DFT results

Within rev-vdW-DF2, N2H4* → NH2NH* + H* on Ru(0001) precovered with 5.9 C2H5/nm² (lateral cell area: 1.02 nm²) (remark: this method missed its lab check on clean surfaces' barriers; any barrier to entering the layer is left out) is found to have an energy of the transition state relative to the gas-phase reactant of 0.05 eV.

Within r²SCAN+rVV10//rev-vdW-DF2, NH3* → NH2* + H* on Ir(211) precovered with 1.8 CH2CHCH2/nm² (lateral cell area: 1.09 nm²) (remark: not checked against measurements) is found to have a reaction energy (each species adsorbed separately) of -0.77 eV.

Within HISS, near-interface V_O in a Hf0.5Zr0.5O2/SiO2/Si(001) heterostructure (3.6 Å into the amorphous Hf0.5Zr0.5O2 from interface 2, the first interface of SiO2 with Hf0.5Zr0.5O2, at a site bonded to 1 Hf + 3 Zr, Fermi level at the VBM of Si, against O2 molecules) (remark: one site in one model; not checked against measurements) is found to have a formation energy (charge 0) of 5.46 eV.

Sr_La-V_O in hexagonal La2O3 (P-3m1) (minimum-energy configuration at every charge state) was studied in r2SCAN meta-GGA (remark: not checked against measurements), where its transition level above valence band (0/-1) equals 3.69 eV, its pressure coefficient of the transition level's height above the valence band (0/-1) equals 22 meV/GPa and its pressure coefficient of the transition level's depth below the conduction band (0/-1) equals -21 meV/GPa.

Within rev-vdW-DF2, an ordered monolayer of the thiol C11H22S (R-SH → RS* + ½ H2, R = undec-10-enyl) on clean RuAl(110) surface (molecules packed at 3.99 per nm², 1 to a cell) (remark: this kind of calculation missed its lab check; r2SCAN+rVV10's magnetism here may be an artefact; such tilts were far too large) is found to have a tilt of the tails from the surface normal of 44 degrees.

An O atom (of a hydroxyl; neighbours In at 2.16 Å (which has 6 O), In at 2.17 Å (5 O), In at 2.33 Å (5 O); H at 0.990 Å; 0.99 Å from the defect) at interstitial H (charge +1; as a hydroxyl; nearest metals In at 2.6 Å, In at 2.6 Å, In at 2.7 Å, Zn at 2.8 Å and Zn at 2.9 Å) in amorphous In-Zn oxide (In:Zn = 2:1) was studied in r2SCAN meta-GGA (remark: such values missed their lab check; a learned potential made the glass), where its quadrupole coupling C_Q of ¹⁷O equals -5.28 MHz and its field-gradient asymmetry η equals 0.38.

A surface O atom (bonded to 3 Hf, and to Zr of the adsorbate; 1.5 Å below the adsorbate-free surface's top heavy atom) beside the adsorbed product of the step O-H* + O-Zr(NMe2)3* → (O)2Zr(NMe2)2* + HNMe2 (earlier: Zr(NMe2)4 binds at O-H and loses NMe2 as HNMe2) on hydroxylated monoclinic HfO2(-111), with 2.3 terminal OH and 2.3 bridging OH per nm² (coverage 0.76 per nm²) was studied in r²SCAN+rVV10 (remark: the product may have lower forms), where its shortest bond length O-Hf equals 2.14 Å, its longest bond length O-Hf equals 2.23 Å and its bond length O-Zr (to the adsorbate) equals 2.38 Å.

Within r²SCAN+rVV10, the etch step (*O)SiF3 + HCl(g) → *OH + SiClF3(g) (HCl breaking the last Si-O back bond; once the site has reacted with 3 HF) on α-quartz SiO2(0001) (bare, siloxane-bridged surface, no silanols) (1.44 nm² slab model) (remark: one edge is a state of the slab's back) is found to have a lowest unoccupied level of the slab (after the step, with any gaseous product gone, relative to vacuum) of -2.16 eV.

Within ωB97M-V/SMD//B3LYP-D4, the reaction of HCl with MoO2(OH)–OMoO2OH (model compound for MoO3) that cleaves the Mo–O linkage in aqueous solution (3 additional explicit water molecules, 1 M preassociated etchant, incoming ligand binds to the metal first) (remark: this method missed its lab check; the metal has fewer neighbors than in many solids, so may react far more easily than its film; the metal may hold too few waters; ωB97M-V's barriers on metals are below measured ones; forms with a further bridge, which can be much lower, were left out) is found to have a Gibbs energy barrier at 25 °C (largest rise from the reactants or any minimum reached first) of 40.7 kJ/mol and a log10 of the Eyring rate per bond in s⁻¹ (25 °C, 1 mol/L of preassociated etchant) of 5.7.

Within DD-PBE0 on HSE06 geometries, As_N-Li_Ga in GaN (charge +1, spin 1/2, about C1 symmetry, nucleus: N with 1 Li at 1.89 Å and 3 Ga at 1.90 to 1.93 Å, 2.75 Å from the atom with the most spin) (remark: a lower, rearranged state exists) is found to have an isotropic ¹⁴N hyperfine coupling a of 24.0 MHz, an axial ¹⁴N hyperfine coupling b (A∥ = a + 2b) of 8.07 MHz, a quadrupole coupling eQVzz/h of ¹⁴N of -1.14 MHz and a net spin on the atom (in its Voronoi cell) of 0.160 electrons.

An O atom (bonded to 2 In, 1 Ga and 1 Zn at 1.82 to 2.33 Å) in amorphous In-Ga-Zn oxide (In:Ga:Zn = 3:2:1) (defect-free, quenched sample 6) was studied in r2SCAN meta-GGA (remark: such values missed their lab check; a learned potential made the glass; the sign means little, as η is near 1), where its quadrupole coupling C_Q of ¹⁷O equals 2.30 MHz and its field-gradient asymmetry η equals 0.90.

Within r²SCAN+rVV10, the ligand transfer F* + GeCl4 → Cl* + GeFCl3, which hands Cl to a top Al atom (originally bonded to 2 O and 2 F) on surface-fluorinated α-Al2O3(0001), 10.2 F nm⁻² (A = 1.37 nm² per surface cell) (remark: the starting site has a lower form) is found to have a zero-point correction to the activation barrier (from the adsorbed state) of 0.00 eV, a zero-point correction to the transition-state energy (relative to the separated reactants) of 0.01 eV, a zero-point correction to the adsorption energy before reaction of 0.01 eV and a zero-point correction to the reaction energy (from the separated reactants to the separated products) of 0.00 eV.